Simulation summary

Q: What does r2SCAN + spin-orbit coupling give for holes in Ba3Al2P4 (C2/c)?
A: The 300 K Seebeck coefficient when doped to 1e+18 carriers per cubic centimeter is 494 uV/K, the 300 K Seebeck coefficient when doped to 1e+19 carriers per cubic centimeter is 300 uV/K, the 300 K Seebeck coefficient when doped to 1e+20 carriers per cubic centimeter is 138 uV/K and the 300 K Seebeck coefficient when doped to 1e+21 carriers per cubic centimeter is 49 uV/K.

Task: estimate the r2SCAN + spin-orbit coupling result for holes in HfCoAs (Pnma) (remark: The undoped crystal's own electrons and holes change the coefficient by 10 μV/K or more up to 10²¹ per cm³ at 300 K, up to 10²¹ at 600 K and up to 10²¹ at 900 K, and the second set's often at heavier doping and lower temperature too. Those values, of which some even have their sign reversed, hang on the overlap, and on giving electrons and holes the same relaxation time. r2SCAN can close a real gap. HSE06 gives these bands no gap).
Answer: 300 K Seebeck coefficient when doped to 1e+18 carriers per cubic centimeter -33 uV/K, 300 K Seebeck coefficient when doped to 1e+19 carriers per cubic centimeter -31 uV/K, 300 K Seebeck coefficient when doped to 1e+20 carriers per cubic centimeter -8 uV/K and 300 K Seebeck coefficient when doped to 1e+21 carriers per cubic centimeter 73 uV/K

Q: What does r2SCAN + spin-orbit coupling give for electrons in La2HfO5 (Pnma)?
A: The 300 K Seebeck coefficient when doped to 1e+18 carriers per cubic centimeter is -426 uV/K, the 300 K Seebeck coefficient when doped to 1e+19 carriers per cubic centimeter is -234 uV/K, the 300 K Seebeck coefficient when doped to 1e+20 carriers per cubic centimeter is -91 uV/K and the 300 K Seebeck coefficient when doped to 1e+21 carriers per cubic centimeter is -70 uV/K.

Q: What does HSE06 + spin-orbit coupling give for holes in ordered Sr0.75Ca0.25Se (P4/mmm)?
A: The 300 K Seebeck coefficient when doped to 1e+18 carriers per cubic centimeter is 493 uV/K, the 300 K Seebeck coefficient when doped to 1e+19 carriers per cubic centimeter is 298 uV/K, the 300 K Seebeck coefficient when doped to 1e+20 carriers per cubic centimeter is 124 uV/K and the 300 K Seebeck coefficient when doped to 1e+21 carriers per cubic centimeter is 33 uV/K.

Task: estimate the r2SCAN + spin-orbit coupling result for holes in TaSbF10 (P-1) (remark: The holes are so heavy that they may hop rather than move in bands, which the calculation assumes).
Answer: 300 K Seebeck coefficient when doped to 1e+18 carriers per cubic centimeter 772 uV/K, 300 K Seebeck coefficient when doped to 1e+19 carriers per cubic centimeter 574 uV/K, 300 K Seebeck coefficient when doped to 1e+20 carriers per cubic centimeter 377 uV/K and 300 K Seebeck coefficient when doped to 1e+21 carriers per cubic centimeter 190 uV/K

Q: What does HSE06 + spin-orbit coupling give for holes in huanzalaite (magnesium wolframate)?
A: The 300 K Seebeck coefficient when doped to 1e+18 carriers per cubic centimeter is 741 uV/K, the 300 K Seebeck coefficient when doped to 1e+19 carriers per cubic centimeter is 543 uV/K, the 300 K Seebeck coefficient when doped to 1e+20 carriers per cubic centimeter is 348 uV/K and the 300 K Seebeck coefficient when doped to 1e+21 carriers per cubic centimeter is 171 uV/K.

Task: estimate the HSE06 + spin-orbit coupling result for holes in ordered Ba1.5Ca0.5Ge (Ibam).
Answer: 300 K Seebeck coefficient when doped to 1e+18 carriers per cubic centimeter 398 uV/K, 300 K Seebeck coefficient when doped to 1e+19 carriers per cubic centimeter 215 uV/K, 300 K Seebeck coefficient when doped to 1e+20 carriers per cubic centimeter 97 uV/K and 300 K Seebeck coefficient when doped to 1e+21 carriers per cubic centimeter 30 uV/K

Q: What does HSE06 + spin-orbit coupling give for holes in ordered Sr0.5Ca0.5As (P-62m)?
A: The 300 K Seebeck coefficient when doped to 1e+18 carriers per cubic centimeter is 406 uV/K, the 300 K Seebeck coefficient when doped to 1e+19 carriers per cubic centimeter is 216 uV/K, the 300 K Seebeck coefficient when doped to 1e+20 carriers per cubic centimeter is 75 uV/K and the 300 K Seebeck coefficient when doped to 1e+21 carriers per cubic centimeter is 30 uV/K.